Simulation summary

Within HSE06 hybrid DFT, C on O's site next to Mg on Ga's site in β-Ga2O3 (C2/m) (charge 0, spin 1/2, on the O site with 3 Ga at a mean 1.91 Å and the Ga site with 6 O at a mean 2.00 Å, about C1 symmetry, nucleus: O with 1 C at 1.42 Å and 2 Ga at 1.91 to 2.17 Å, 1.42 Å from the atom with the most spin) is found to have a Fermi contact hyperfine coupling a_iso of ¹⁷O of -16.7 MHz, an anisotropic part b of the ¹⁷O hyperfine interaction (A∥ = a_iso + 2b) of -22.8 MHz, a ¹⁷O NQCC of -7.50 MHz, an electric field gradient asymmetry parameter of 0.54, a net unpaired spin inside the atomic Voronoi polyhedron of 0.125 electrons and a l = 0 projected spin population in the atom's PAW sphere of 0.003 electrons. W/Au(111) (single adatom, 3% biaxial tensile strain) was studied in r²SCAN+rVV10 (remark: this method missed its lab check on metal adatoms; the adatom is metastable, as it's lower once it enters or rearranges the surface), where its adatom adsorption energy, E_ads = E(slab+atom) − E(slab) − E(atom) equals -3.523 eV. The (S(C) + Va(C)) complex in 4H-SiC (P63mc) (C(h) and C(k) sites, total magnetization 1 μ_B (q = +3) and 0 μ_B (q = +2)) was studied in HSE06 hybrid DFT (remark: the pair isn't bound at some charges; such values missed their lab check), where its PL band width W(0 K) for electron capture by the +3 state equals 0.41 eV. the reaction SiH3Cl* → SiH2Cl* + H* on Si-terminated PtSi(011) (axes b < a < c) precovered with 3.8 CH3 per nm² (1.58 nm² surface supercell) was studied in RPBE//rev-vdW-DF2, where its reverse barrier referenced to the products adsorbed separately equals 1.39 eV. Within r2SCAN meta-GGA, an In atom (with a share of the trapped electrons; neighbours O at 2.13, 2.20 and 2.30 Å; nearest metal In at 2.93 Å; 3.19 Å from the defect) at interstitial H (charge -1; as a hydroxyl; nearest metals Ga at 2.6 Å, Ga at 2.7 Å, In at 2.7 Å, In at 2.8 Å and In at 3.2 Å) in amorphous 3:1:1 indium-gallium-zinc oxide (remark: a learned potential made the glass; metals trap two of the electrons, and in HSE06 such forms are almost never as stable as charge +1) is found to have an increase in s-electron count within the atomic sphere relative to the same atom without the defect of 0.20. the second intermediate in the aqueous oxidation of the Ge-Si bond of Ge(SiH3)(OH)2-SiH3 (a cluster model of SiGe) by H2O2 (no further explicit waters, etchant at 1 mol/L, multistep oxidation; at this point: with the bond whole) was studied in ωB97M-V/SMD//B3LYP-D4, where its Wiberg bond order (WBO) of the germanium–silicon bond to the leaving group equals 0.83, its IAO-derived charge of the germanium center equals 0.74 e and its q_IAO(leaving Si) equals 0.64 e. tungsten substituted for cobalt at the Σ11 (113)[1-10] symmetrical tilt grain boundary in fluorite-structured CoSi2 (1 solute atom per 0.94 nm²) was studied in r2SCAN meta-GGA (remark: not checked against measurements; the fracture surfaces are metastable; the host has moments that may be an artifact), where its free-surface segregation energy from its most stable form, off the lattice sites beside an empty Co site, in bulk CoSi2 (negative if bound) (solute left where the cleavage finds it) equals -1.20 eV. the Al(CH3)2Cl adsorbate on Rh(100) was studied in r²SCAN+rVV10//rev-vdW-DF2 (remark: the same calculation in rev-vdW-DF2 missed its lab check; some starts fell apart, so it may be short-lived), where its ΔE_ads (negative for stable adsorption) equals -2.72 eV and its E_form using solid Al and CH4, HCl and H2 gases as references equals -2.49 eV. the gas-phase dissociative ionization e⁻ + Ru(PF3)5 → Ru(PF3)4 + PF3⁺ + 2 e⁻ was studied in B2GP-PLYP-D3(BJ)//ωB97X-D3(BJ) (remark: not checked against measurements), where its 0 K thermochemical limit for the reaction equals 13.30 eV. Within r²SCAN+rVV10, a shorted capacitor of wurtzite ZnO (0001) between RhAl(110) electrodes (8 cation planes thick, CsCl-type RhAl strained to fit the film, abrupt single-domain model, planes counted from the interface that the polarization points away from) (remark: not checked against measurements; the electrode is strained by up to 6.0%) is found to have an out-of-plane polar off-centering of cations relative to anions in cation plane 1 of 0.66 Å, an out-of-plane polar off-centering of cations relative to anions in cation plane 2 of 0.66 Å, an out-of-plane polar off-centering of cations relative to anions in cation plane 3 of 0.65 Å, an out-of-plane polar off-centering of cations relative to anions in cation plane 4 of 0.64 Å, an out-of-plane polar off-centering of cations relative to anions in cation plane 5 of 0.64 Å and an out-of-plane polar off-centering of cations relative to anions in cation plane 6 of 0.64 Å. As_Si at the coincidence-site-lattice interface between Si-terminated NiSi2(111) and N-terminated TiN(111) (substitutional at the most loosely packed Si site, 0.88 nm² per solute, 7:12 supercell matching, rotation 10.9°, in-plane strain in TiN of -2.8% and -2.8%) was studied in r2SCAN meta-GGA (remark: not checked against measurements; an idealized interface, with no sites tried inside the TiN), where its solute segregation energy, referenced to a substitutional site in bulk NiSi2 (negative values favour segregation) equals -0.45 eV. Within rev-vdW-DF2, the band of the O-H stretch of hydrogen-bonded OH bonded to two Al (2 modes per cell) at the reacting site before the step O-H* + RuCp2 → O-Ru(C5H5)* + CpH on hydroxylated α-Al2O3(0001) with a bridging OH density of 15.3 nm⁻² (1.4 nm² supercell) is found to have a mean bond length ⟨r⟩ of the stretching bonds of 0.986 Å. An O atom (bonded to 1 In, 1 Ga and 1 Zn; 3.52 Å from the defect) at an O vacancy with one H 2.6 Å away (charge -1; as H on metal; the missing O was bonded to 1 Ga and 3 Zn; the metals nearest to the vacant site are Ga at 1.5 Å, Zn at 1.7 Å, Zn at 1.8 Å, Zn at 3.0 Å and Ga at 3.3 Å) in amorphous In-Ga-Zn oxide (In:Ga:Zn = 1:3:2) was studied in r2SCAN meta-GGA (remark: not checked against measurements; a learned potential made the glass; metals trap two of the electrons, and in HSE06 such forms are almost never as stable as charge +1; without the cell's charged background, about 0.2 eV higher per unit of positive charge; with the core hole its sign may differ), where its initial-state O 1s core-level binding energy shift relative to the O average in the defect-free film equals -0.31 eV and its defect-induced initial-state shift in the O 1s binding energy of the same atom equals -0.07 eV. One triplet O2 molecule in GeS2 glass (most stable site in a single supercell, center 3.28 Å from the nearest unperturbed host atom, shortest guest–host distance d(O–S) = 3.15 Å) was studied in r²SCAN on r²SCAN+rVV10 geometries (remark: not checked against measurements; a learned potential made the glass; the search can miss sites where the gas takes an electron or reacts), where its incorporation energy relative to the isolated gas species (negative if bound) equals -0.06 eV. Within optB88-vdW//rev-vdW-DF2, the decomposition of adsorbed Al(acac)(N(CH3)2)2 to adsorbed Al(acac)(N(CH3)2) and adsorbed N(CH3)2 on the Al/Ru-terminated (110) surface of RuAl (acac: acetylacetonate) (remark: this method puts whole depositions too far uphill) is found to have a reaction energy with each species adsorbed separately of 0.07 eV. solid Ti(C10H18N2P)3 (C10H18N2P has SMILES CC(C)(C)c1n[n-]c(C(C)(C)C)p1) (disordered molecular crystal modeled as ordered, space group P-1, 2 formula units in the primitive cell) was studied in PBE0-D4//rev-vdW-DF2 (remark: the same calculation in rev-vdW-DF2 missed its lab check on differences between like compounds), where its sublimation energy excluding zero-point and thermal contributions equals 149.6 kJ mol⁻¹, its molar enthalpy of sublimation at T = 298 K, taken as the electronic sublimation energy minus 2RT equals 144.7 kJ mol⁻¹ and its change in D4 dispersion energy on sublimation (static, gas minus crystal) equals 176.2 kJ mol⁻¹.